Calculations on cubic CdScLaMg (F-43m) with r2SCAN meta-GGA (remark: without LO-TO splitting) yield a top zone-centre optical mode of 211 cm-1. With DFT (PBEsol), we obtain for rhombohedral Si5C3 (R3m) (-2% axial strain in the [0001] direction) (remark: without LO-TO splitting) a top zone-centre optical mode of 858 cm-1. With DFT (PBEsol), we obtain for monoclinic Ga2CuAgS2Te2 (C2) (keeping the AgCuIn2S2Te2 lattice) (remark: without LO-TO splitting) a top zone-centre optical mode of 252 cm-1. With PET-OMat-S+D3(BJ) (machine-learned potential), we obtain for rhombohedral ZnRuSrH6 (R3m) (remark: without LO-TO splitting) a top zone-centre optical mode of 1888 cm-1. Calculations on L12 Rh3Sc (keeping the TaRh3 lattice) with DFT (PBEsol) (remark: without LO-TO splitting) yield a top zone-centre optical mode of 260 cm-1. Calculations on orthorhombic CoPS (Pmn21) ([100] axis strained by +2%, remaining dimensions unchanged) with r2SCAN meta-GGA (remark: without LO-TO splitting) yield a top zone-centre optical mode of 463 cm-1. With DFT (PBEsol), we obtain for D019 Mn3Ge ((11-20)-plane biaxial strain: +2.4%, cell clamped out of plane) (remark: without LO-TO splitting) a top zone-centre optical mode of 294 cm-1. Calculations on tetragonal Cu3MgPd2 (P4/mmm) with PET-OMAD-S (machine-learned potential) (remark: without LO-TO splitting) yield a top zone-centre optical mode of 291 cm-1. Calculations on Nb5Ag (P4/mmm) with DFT (PBEsol) (remark: without LO-TO splitting) yield a top zone-centre optical mode of 229 cm-1. With SevenNet-0 (machine-learned potential), we obtain for chalcopyrite AgInS2 (I-42d) (+1% uniaxial strain along [100]) (remark: without LO-TO splitting) a top zone-centre optical mode of 291 cm-1. With r2SCAN meta-GGA, we obtain for orthorhombic KSiO2H (Cmcm) (keeping the KCO2H lattice) (remark: without LO-TO splitting) a top zone-centre optical mode of 2409 cm-1. Calculations on monoclinic Bi3Sn2Zn2As (C2) with r2SCAN meta-GGA (remark: without LO-TO splitting) yield a top zone-centre optical mode of 224 cm-1. With r2SCAN meta-GGA, we obtain for tetragonal GaK4I5 (I4) (keeping the Rb4GaI5 lattice) (remark: without LO-TO splitting) a top zone-centre optical mode of 102 cm-1. Calculations on cubic ordered CoGa0.5Al0.5 (Fm-3m) with PET-OMAD-S (machine-learned potential) (remark: without LO-TO splitting) yield a top zone-centre optical mode of 335 cm-1. With MACE-MPA-0 (machine-learned potential), we obtain for trigonal TlKS (P3m1) (remark: without LO-TO splitting) a top zone-centre optical mode of 189 cm-1. With GAM, we obtain for orthorhombic ordered In0.75Al0.25As0.5Sb0.5 (Pmm2) ([010] axis strained by +3%, remaining dimensions unchanged) (remark: without LO-TO splitting) a top zone-centre optical mode of 290 cm-1. With DFT (PBEsol), we obtain for rhombohedral Cu3Ca2Sb (R-3m) (remark: without LO-TO splitting) a top zone-centre optical mode of 213 cm-1. With r2SCAN meta-GGA, we obtain for tetragonal HgAg2GeTe4 (I-42m) ((100) biaxial strain, ε = +1%) (remark: without LO-TO splitting) a top zone-centre optical mode of 217 cm-1. Calculations on tetragonal PbBeN2 (I-42d) with MACE-MPA-0 (machine-learned potential) (remark: without LO-TO splitting) yield a top zone-centre optical mode of 595 cm-1. Calculations on orthorhombic PdNi2S4 (Cmmm) (at p = 6 GPa) with PET-MAD-S 1.6 (machine-learned potential) (remark: without LO-TO splitting) yield a top zone-centre optical mode of 345 cm-1. With r²SCAN+D3(BJ), we obtain for monoclinic ReMo2SSe5 (Cm) ((001) biaxial strain, ε = -0.8%) (remark: without LO-TO splitting) a top zone-centre optical mode of 389 cm-1. With DFT (PBEsol), we obtain for monoclinic Bi3Y3La3Te2Se (Cm) (at p = 3 GPa) (remark: without LO-TO splitting) a top zone-centre optical mode of 177 cm-1. Calculations on hexagonal Zr2N2Se (P63/mmc) with SevenNet-0 (machine-learned potential) (remark: without LO-TO splitting) yield a top zone-centre optical mode of 501 cm-1. Calculations on cubic TiZr3O (Pm-3m) with SevenNet-l3i5 (machine-learned potential) (remark: without LO-TO splitting) yield a top zone-centre optical mode of 276 cm-1.